{"compound": "GeSe in the amorphous state", "system": "one H2 molecule", "method": "r²SCAN+rVV10", "remark": "not checked against measurements; a learned potential made the glass", "insertion energy at the most favorable site (from the gas phase, negative when bound, median across 5 cells) [eV]": -0.01, "ZPE-corrected solution energy at the most stable site (relative to the free gas, negative if bound, median of 5 cells) [eV]": 0.06}
{"compound": "ZrSiO4 in the amorphous state", "system": "one N2 molecule", "method": "r²SCAN+rVV10", "remark": "not checked against measurements; a learned potential made the glass", "insertion energy at the most favorable site (from the gas phase, negative when bound, median across 5 cells) [eV]": 0.18, "ZPE-corrected solution energy at the most stable site (relative to the free gas, negative if bound, median of 5 cells) [eV]": 0.23}